First-principles data

Task: estimate the PET-MAD-S 1.6+D3(BJ) (machine-learned potential) result for GaIn2P2As (I-4m2, No. 119) (+1.5% equibiaxial strain in (001)).
Answer: E(ε) − E(0) 3.106 meV/atom and mean in-plane normal stress in the tension-positive convention 1.345 GPa

Q: What does DFT (PBEsol) give for monoclinic Ga2O3 (+1.2% equibiaxial strain in (100))?
A: The E(ε) − E(0) is 2.184 meV/atom and the mean in-plane normal stress in the tension-positive convention is 2.745 GPa.